Formula, Symmetry, Method, Modulus of rigidity (G) [GPa], Young's modulus E [GPa], Poisson's ratio (μ), Crystal density [g/cm^3], Bulk modulus [GPa], Universal anisotropy index A^U
Ca₈CuSn₂, C2/m, DFT (r2SCAN), 16.7, 41.7, 0.25, 2.96, 25.8, 1.7